Relaxed structures from a DFT study of the etch step (*Ge)SiF3 → *GeF + SiF2(g) (SiF2 leaving) on Ge(111), with one H on each top Ge atom

They can include metastable forms, forms that only their symmetry keeps from distorting, and reference structures, such as a clean host or a free molecule. Many lattices were held, and may come from another functional. Learned potentials proposed many of the starting structures, and made any amorphous part.

A slab (3 F, 54 Ge, 17 H and 1 Si atoms), relaxed in r2SCAN+rVV10 with the first 27 atoms held:
75
Lattice="11.9997 0 0 -5.9999 10.3921 0 0 0 27.5" pbc="T T F"
H 0 0 6
H 4 0 6
H 8 0 6
H -2 3.464 6
H 2 3.464 6
H 6 3.464 6
H -4 6.928 6
H 0 6.928 6
H 4 6.928 6
Ge 0 0 7.541
Ge 4 0 7.541
Ge 8 0 7.541
Ge -2 3.464 7.541
Ge 2 3.464 7.541
Ge 6 3.464 7.541
Ge -4 6.928 7.541
Ge 0 6.928 7.541
Ge 4 6.928 7.541
Ge 0 2.309 8.358
Ge 4 2.309 8.358
Ge 8 2.309 8.358
Ge -2 5.773 8.358
Ge 2 5.773 8.358
Ge 6 5.773 8.358
Ge -4 9.237 8.358
Ge 0 9.237 8.358
Ge 4 9.237 8.358
Ge 0.002 2.301 10.796
Ge 4.002 2.295 10.793
Ge 8.003 2.304 10.798
Ge -1.997 5.761 10.796
Ge 2 5.762 10.795
Ge 6.004 5.761 10.796
Ge -3.994 9.228 10.794
Ge 0 9.23 10.794
Ge 4.003 9.233 10.795
Ge 2.002 1.143 11.614
Ge 6.005 1.146 11.614
Ge 10.003 1.147 11.621
Ge 0.003 4.607 11.621
Ge 4.003 4.603 11.605
Ge 8.005 4.609 11.628
Ge -1.994 8.068 11.614
Ge 2.003 8.073 11.604
Ge 6.005 8.072 11.605
Ge 4.006 4.589 14.048
Ge 1.995 8.072 14.046
Ge 6.021 8.075 14.048
Ge 2.004 1.137 14.056
Ge 6.004 1.138 14.056
Ge 10.002 1.138 14.067
Ge 0.006 4.598 14.067
Ge 8.007 4.605 14.075
Ge -1.991 8.064 14.057
Ge 4.011 6.912 14.8
Ge -1.995 10.373 14.839
Ge 2.007 3.443 14.853
Ge 6.008 3.446 14.856
Ge 10.007 3.445 14.86
Ge -3.988 6.914 14.859
Ge 0.008 6.906 14.854
Ge 2.003 10.374 14.854
Ge 6.005 10.378 14.854
H -1.987 3.445 16.409
H 2.02 3.438 16.4
H 5.995 3.447 16.405
H -3.99 6.93 16.407
H 0.018 6.921 16.403
H -1.992 10.374 16.389
H 1.996 10.368 16.401
H 6.014 10.366 16.403
Si 3.984 6.904 17.152
F 2.806 6.006 17.716
F 5.326 6.339 17.775
F 3.779 8.354 17.758

A slab (3 F, 54 Ge, 17 H and 1 Si atoms), relaxed in r2SCAN+rVV10 with the first 27 atoms held:
75
Lattice="11.9997 0 0 -5.9999 10.3921 0 0 0 27.5" pbc="T T F"
H 0 0 6
H 4 0 6
H 8 0 6
H -2 3.464 6
H 2 3.464 6
H 6 3.464 6
H -4 6.928 6
H 0 6.928 6
H 4 6.928 6
Ge 0 0 7.541
Ge 4 0 7.541
Ge 8 0 7.541
Ge -2 3.464 7.541
Ge 2 3.464 7.541
Ge 6 3.464 7.541
Ge -4 6.928 7.541
Ge 0 6.928 7.541
Ge 4 6.928 7.541
Ge 0 2.309 8.358
Ge 4 2.309 8.358
Ge 8 2.309 8.358
Ge -2 5.773 8.358
Ge 2 5.773 8.358
Ge 6 5.773 8.358
Ge -4 9.237 8.358
Ge 0 9.237 8.358
Ge 4 9.237 8.358
Ge 0.008 2.302 10.798
Ge 4.013 2.297 10.781
Ge 8.02 2.304 10.795
Ge -1.99 5.771 10.792
Ge 2.007 5.771 10.796
Ge 6.015 5.777 10.799
Ge -3.99 9.234 10.797
Ge 0.01 9.236 10.79
Ge 4.018 9.24 10.809
Ge 2.015 1.152 11.606
Ge 6.016 1.153 11.598
Ge 10.015 1.152 11.649
Ge 0.009 4.613 11.612
Ge 4.014 4.607 11.583
Ge 8.014 4.613 11.609
Ge -1.985 8.079 11.608
Ge 2.014 8.083 11.615
Ge 6.016 8.08 11.653
Ge 2.015 1.152 14.042
Ge 6.011 1.158 14.032
Ge 4.014 4.567 14.019
Ge 8.02 4.62 14.048
Ge -1.977 8.085 14.046
Ge 10.015 1.152 14.102
Ge 0.011 4.616 14.054
Ge 1.973 8.121 14.071
Ge 6.072 8.107 14.126
Ge 4.008 6.911 14.649
Ge 4.018 0.003 14.827
Ge 2.008 3.456 14.836
Ge 6.027 3.461 14.833
Ge 0.031 0.029 14.896
Ge 7.995 0.029 14.877
Ge -1.986 3.469 14.86
Ge -3.941 6.908 14.875
Ge 0.008 6.918 14.856
H 4.024 0.004 16.376
H 0.117 0.083 16.432
H 7.891 0.058 16.413
H -1.987 3.495 16.408
H 2.034 3.46 16.384
H 6.001 3.459 16.38
H -3.876 6.885 16.414
H 0.005 6.924 16.403
F 3.873 6.607 16.556
F 3.937 9.039 16.976
F 5.932 7.695 17.481
Si 4.365 7.776 17.948

A slab (3 F, 54 Ge, 17 H and 1 Si atoms), relaxed in r2SCAN+rVV10 with the first 27 atoms held:
75
Lattice="11.9997 0 0 -5.9999 10.3921 0 0 0 27.5" pbc="T T F"
H 0 0 6
H 4 0 6
H 8 0 6
H -2 3.464 6
H 2 3.464 6
H 6 3.464 6
H -4 6.928 6
H 0 6.928 6
H 4 6.928 6
Ge 0 0 7.541
Ge 4 0 7.541
Ge 8 0 7.541
Ge -2 3.464 7.541
Ge 2 3.464 7.541
Ge 6 3.464 7.541
Ge -4 6.928 7.541
Ge 0 6.928 7.541
Ge 4 6.928 7.541
Ge 0 2.309 8.358
Ge 4 2.309 8.358
Ge 8 2.309 8.358
Ge -2 5.773 8.358
Ge 2 5.773 8.358
Ge 6 5.773 8.358
Ge -4 9.237 8.358
Ge 0 9.237 8.358
Ge 4 9.237 8.358
Ge 0.002 2.317 10.792
Ge 4.004 2.311 10.79
Ge 8.002 2.325 10.795
Ge -2.002 5.778 10.797
Ge 2.003 5.774 10.796
Ge 6.008 5.784 10.808
Ge -4.001 9.242 10.797
Ge -0.003 9.246 10.781
Ge 4.01 9.244 10.799
Ge 2.004 1.162 11.607
Ge 6.008 1.158 11.597
Ge 10.001 1.164 11.607
Ge 0.002 4.624 11.613
Ge 4.009 4.619 11.616
Ge 8.003 4.627 11.647
Ge -1.995 8.089 11.602
Ge 1.999 8.09 11.586
Ge 6.005 8.09 11.655
Ge 2.011 1.167 14.047
Ge 6.008 1.153 14.031
Ge 10.007 1.17 14.046
Ge -1.994 8.09 14.038
Ge 1.964 8.109 14.024
Ge 0.003 4.624 14.055
Ge 4.025 4.567 14.072
Ge 8.004 4.63 14.099
Ge 6.057 8.121 14.128
Ge 3.993 6.931 14.658
Ge 4.013 0.003 14.826
Ge 8.011 0.013 14.832
Ge -0.004 6.93 14.84
Ge 0.009 0.052 14.867
Ge 6.029 3.432 14.877
Ge -1.99 3.469 14.858
Ge 1.997 3.468 14.854
Ge -3.955 6.932 14.896
H 4.02 0 16.375
H 0.023 0.112 16.407
H 6.008 3.321 16.412
H -1.966 3.449 16.406
H 2.003 3.458 16.402
H 0.014 6.948 16.387
H -3.857 6.972 16.432
H 2.002 10.38 16.379
F 3.683 6.944 16.569
F 5.821 5.778 17
F 5.659 8.182 17.473
Si 4.944 6.793 17.961

A slab (3 F, 54 Ge, 17 H and 1 Si atoms), relaxed in r2SCAN+rVV10 with the first 27 atoms held:
75
Lattice="11.9997 0 0 -5.9999 10.3921 0 0 0 27.5" pbc="T T F"
H 0 0 6
H 4 0 6
H 8 0 6
H -2 3.464 6
H 2 3.464 6
H 6 3.464 6
H -4 6.928 6
H 0 6.928 6
H 4 6.928 6
Ge 0 0 7.541
Ge 4 0 7.541
Ge 8 0 7.541
Ge -2 3.464 7.541
Ge 2 3.464 7.541
Ge 6 3.464 7.541
Ge -4 6.928 7.541
Ge 0 6.928 7.541
Ge 4 6.928 7.541
Ge 0 2.309 8.358
Ge 4 2.309 8.358
Ge 8 2.309 8.358
Ge -2 5.773 8.358
Ge 2 5.773 8.358
Ge 6 5.773 8.358
Ge -4 9.237 8.358
Ge 0 9.237 8.358
Ge 4 9.237 8.358
Ge -0.005 2.302 10.796
Ge 3.988 2.299 10.795
Ge 7.989 2.3 10.786
Ge -2.003 5.774 10.799
Ge 1.995 5.768 10.794
Ge 5.992 5.773 10.796
Ge -3.998 9.239 10.801
Ge -0.013 9.23 10.796
Ge 3.991 9.237 10.792
Ge 5.992 1.148 11.607
Ge 1.992 1.151 11.64
Ge 9.99 1.152 11.605
Ge -0.004 4.611 11.61
Ge 3.995 4.609 11.609
Ge 7.994 4.609 11.593
Ge -2.007 8.077 11.647
Ge 1.994 8.078 11.607
Ge 5.997 8.086 11.606
Ge 5.991 1.141 14.045
Ge 9.987 1.144 14.042
Ge 0.003 4.608 14.049
Ge 7.998 4.581 14.033
Ge 1.994 1.145 14.09
Ge 3.999 4.581 14.056
Ge -1.978 8.084 14.107
Ge 1.977 8.087 14.051
Ge 6.007 8.111 14.056
Ge 6.004 3.443 14.844
Ge 10.006 3.45 14.832
Ge 4.003 6.918 14.751
Ge 7.996 6.899 14.772
Ge 1.992 10.39 14.845
Ge 4.003 0.005 14.877
Ge 11.98 0.015 14.868
Ge 1.994 3.456 14.864
Ge 0.015 6.9 14.867
H 4.056 0.048 16.418
H 7.996 0.001 16.392
H 11.92 0.031 16.408
H 6.021 3.445 16.392
H 1.998 3.473 16.411
H 9.994 3.454 16.381
H 7.946 6.827 16.389
H 0.068 6.879 16.407
F 4.027 6.922 16.523
F -4.134 9.124 17.494
F -2.059 7.808 17.667
Si -3.631 7.683 18.042

A slab (3 F, 54 Ge, 17 H and 1 Si atoms), relaxed in r2SCAN+rVV10 with the first 27 atoms held:
75
Lattice="11.9997 0 0 -5.9999 10.3921 0 0 0 27.5" pbc="T T F"
H 0 0 6
H 4 0 6
H 8 0 6
H -2 3.464 6
H 2 3.464 6
H 6 3.464 6
H -4 6.928 6
H 0 6.928 6
H 4 6.928 6
Ge 0 0 7.541
Ge 4 0 7.541
Ge 8 0 7.541
Ge -2 3.464 7.541
Ge 2 3.464 7.541
Ge 6 3.464 7.541
Ge -4 6.928 7.541
Ge 0 6.928 7.541
Ge 4 6.928 7.541
Ge 0 2.309 8.358
Ge 4 2.309 8.358
Ge 8 2.309 8.358
Ge -2 5.773 8.358
Ge 2 5.773 8.358
Ge 6 5.773 8.358
Ge -4 9.237 8.358
Ge 0 9.237 8.358
Ge 4 9.237 8.358
Ge 0.002 2.312 10.797
Ge 4.002 2.302 10.792
Ge 8.003 2.312 10.797
Ge -1.997 5.775 10.798
Ge 2.001 5.773 10.795
Ge 6.006 5.773 10.796
Ge -3.994 9.239 10.794
Ge -0.006 9.241 10.791
Ge 4.002 9.242 10.795
Ge 2.002 1.155 11.617
Ge 6.004 1.155 11.616
Ge 10.004 1.157 11.62
Ge 0.004 4.62 11.621
Ge 4.005 4.612 11.597
Ge 8.005 4.62 11.623
Ge -1.997 8.083 11.621
Ge 1.998 8.085 11.597
Ge 6.006 8.084 11.605
Ge 4.006 4.605 14.036
Ge 1.99 8.096 14.038
Ge 6.023 8.097 14.047
Ge 2.006 1.16 14.059
Ge 6.004 1.16 14.058
Ge 10.006 1.159 14.064
Ge 0.006 4.625 14.066
Ge 8.006 4.623 14.067
Ge -1.993 8.088 14.064
Ge 4.006 0.005 14.849
Ge 8.006 0.006 14.845
Ge 2.007 3.469 14.849
Ge 6.008 3.468 14.849
Ge 4.006 6.93 14.778
Ge 0.009 0.008 14.854
Ge -1.992 3.468 14.853
Ge -3.99 6.931 14.858
Ge 0.008 6.933 14.856
H 4.008 0.007 16.398
H -1.987 3.464 16.402
H 2.028 3.471 16.397
H 5.997 3.463 16.397
H -3.993 6.941 16.406
H 0.023 6.94 16.404
H -5.981 10.385 16.402
H 2.005 10.382 16.393
Si 4 6.894 17.125
F 5.257 6.129 17.711
F 2.717 6.173 17.712
F 4.024 8.352 17.742

A slab (3 F, 54 Ge, 17 H and 1 Si atoms), relaxed in r2SCAN+rVV10 with the first 27 atoms held:
75
Lattice="11.9997 0 0 -5.9999 10.3921 0 0 0 27.5" pbc="T T F"
H 0 0 6
H 4 0 6
H 8 0 6
H -2 3.464 6
H 2 3.464 6
H 6 3.464 6
H -4 6.928 6
H 0 6.928 6
H 4 6.928 6
Ge 0 0 7.541
Ge 4 0 7.541
Ge 8 0 7.541
Ge -2 3.464 7.541
Ge 2 3.464 7.541
Ge 6 3.464 7.541
Ge -4 6.928 7.541
Ge 0 6.928 7.541
Ge 4 6.928 7.541
Ge 0 2.309 8.358
Ge 4 2.309 8.358
Ge 8 2.309 8.358
Ge -2 5.773 8.358
Ge 2 5.773 8.358
Ge 6 5.773 8.358
Ge -4 9.237 8.358
Ge 0 9.237 8.358
Ge 4 9.237 8.358
Ge 0.001 2.308 10.794
Ge 4.004 2.299 10.789
Ge 8.001 2.308 10.793
Ge -1.999 5.774 10.793
Ge 1.995 5.77 10.794
Ge 6.004 5.787 10.801
Ge -4.004 9.233 10.798
Ge -0.006 9.244 10.789
Ge 4.015 9.233 10.801
Ge 2.002 1.152 11.608
Ge 6.006 1.156 11.622
Ge 10.001 1.152 11.612
Ge -0.002 4.615 11.616
Ge 4.004 4.613 11.587
Ge 8.001 4.618 11.608
Ge -1.998 8.083 11.608
Ge 1.999 8.086 11.59
Ge 6.007 8.084 11.672
Ge 2.001 1.151 14.048
Ge 4.001 4.555 14.031
Ge 8.009 4.615 14.048
Ge -1.996 8.085 14.048
Ge 1.946 8.113 14.034
Ge 5.999 1.153 14.068
Ge 10.004 1.153 14.054
Ge -0.001 4.616 14.059
Ge 6.042 8.095 14.164
Ge 3.969 6.907 14.634
Ge 10.002 3.458 14.848
Ge 0.004 0.031 14.883
Ge 8.007 0.012 14.861
Ge 1.991 3.454 14.852
Ge 6.019 3.463 14.857
Ge -3.956 6.902 14.88
Ge -0.01 6.92 14.855
Ge -2.001 10.39 14.851
H 0.022 0.101 16.425
H -1.998 3.458 16.396
H 2.019 3.455 16.398
H 5.998 3.481 16.403
H -3.895 6.878 16.423
H 0.008 6.938 16.401
H -2.004 10.383 16.398
H 2.011 10.374 16.407
F 3.721 6.762 16.537
Si 5.121 7.535 17.562
F 4.08 8.435 18.406
F 5.244 6.216 18.482

A slab (3 F, 54 Ge, 17 H and 1 Si atoms), relaxed in r2SCAN+rVV10 with the first 27 atoms held:
75
Lattice="11.9997 0 0 -5.9999 10.3921 0 0 0 27.5" pbc="T T F"
H 0 0 6
H 4 0 6
H 8 0 6
H -2 3.464 6
H 2 3.464 6
H 6 3.464 6
H -4 6.928 6
H 0 6.928 6
H 4 6.928 6
Ge 0 0 7.541
Ge 4 0 7.541
Ge 8 0 7.541
Ge -2 3.464 7.541
Ge 2 3.464 7.541
Ge 6 3.464 7.541
Ge -4 6.928 7.541
Ge 0 6.928 7.541
Ge 4 6.928 7.541
Ge 0 2.309 8.358
Ge 4 2.309 8.358
Ge 8 2.309 8.358
Ge -2 5.773 8.358
Ge 2 5.773 8.358
Ge 6 5.773 8.358
Ge -4 9.237 8.358
Ge 0 9.237 8.358
Ge 4 9.237 8.358
Ge 0.003 2.309 10.794
Ge 4.002 2.305 10.793
Ge 8.001 2.306 10.791
Ge -1.997 5.77 10.794
Ge 2.004 5.772 10.794
Ge 6.001 5.777 10.802
Ge -4.006 9.235 10.798
Ge 0.001 9.24 10.786
Ge 4.007 9.234 10.798
Ge 2.003 1.154 11.614
Ge 6.004 1.151 11.61
Ge 10.003 1.153 11.608
Ge 0.006 4.617 11.614
Ge 4.004 4.614 11.616
Ge 8.002 4.614 11.609
Ge -1.996 8.083 11.596
Ge 2 8.084 11.601
Ge 6.002 8.08 11.654
Ge 6.006 1.148 14.048
Ge 10.005 1.152 14.048
Ge -1.969 8.094 14.034
Ge 1.984 8.096 14.043
Ge 2.002 1.157 14.057
Ge 0.009 4.619 14.058
Ge 4.007 4.587 14.064
Ge 8.004 4.59 14.055
Ge 6.014 8.101 14.124
Ge 4.005 0.003 14.841
Ge 8.007 0.003 14.846
Ge -1.986 3.457 14.844
Ge -3.959 6.914 14.785
Ge 3.983 6.916 14.788
Ge 0.005 0.027 14.872
Ge 6.007 3.444 14.856
Ge 2.001 3.459 14.86
Ge 0.008 6.924 14.851
H 8.008 -0.001 16.393
H 0.001 0.084 16.414
H 6.012 3.403 16.397
H -1.989 3.454 16.393
H 2.003 3.453 16.407
H -3.848 6.903 16.397
H -0.008 6.937 16.398
H -1.979 10.385 16.39
F 3.848 6.905 16.547
F 6.328 5.695 17.742
F 6.372 8.182 17.723
Si 7.294 6.924 18.139
